First-principles data

crystal & space group & method & result \\
\hline
Y4CoRh3 & P4/mmm & r2SCAN & formation energy -0.68 eV/atom \\
KAgInF₆ & C2, monoclinic & r2SCAN shifted to the HSE06 gap & long-wavelength index of refraction 1.48; high-frequency dielectric constant 2.19; n at 589 nm 1.50; birefringence Δn at long wavelengths 0.124; birefringence Δn at 589 nm 0.146; Abbe coefficient 23 \\
CaCuP$_2$O$_7$ & P$\bar{1}$, triclinic & r2SCAN shifted to the HSE06 gap & RI (λ = 589 nm, ⊥ ab plane) 1.62; refractive index n at 21° from [100] (λ = 589 nm) 1.72; n(589 nm) at 13° from the b axis 1.74 \\
Pd$_3$Bi & P6$_3$/mmc, hexagonal & r2SCAN & Pd 4d orbital occupancy per atom 9.4; palladium 4d band centre (filled states only, Fermi level at zero) -2.68 eV; Bi 6s orbital occupancy per atom 1.7; bismuth 6s band centre (filled states only, Fermi level at zero) -11.26 eV; Bi 6p orbital occupancy per atom 3.0; bismuth 6p band centre (filled states only, Fermi level at zero) -4.32 eV \\